DFT results

Within r2SCAN+rVV10, LiNa3I4 (I-42m) is found to have a heat of formation of -1.56 eV atom⁻¹.